Calculated properties

When Ag2CuSn (P3m1) (at 2.5 GPa) is calculated with r2SCAN meta-GGA, the lattice constant a is 3.041 Å, the lattice constant c is 8.796 Å, the density is 9.384 g/cm³, the mean distance to the nearest neighbour is 2.722 Å, the shortest distance from Ag to its first shell of neighbours is 2.651 Å and the longest distance from Ag to its first shell of neighbours is 3.041 Å.
When Be3AlPBi2 (P-6m2) (at 2 GPa) is calculated with DFT (PBE), the lattice constant a is 3.778 Å, the lattice constant c is 11.04 Å, the density is 6.121 g/cm³, the mean distance to the nearest neighbour is 2.369 Å, the shortest distance from P to its first shell of neighbours is 2.088 Å and the longest distance from P to its first shell of neighbours is 2.181 Å.